crystal	symmetry	method	theoretical minimum direct energy gap [eV]
MnCuCl4	P21/c	r2SCAN+rVV10	0.40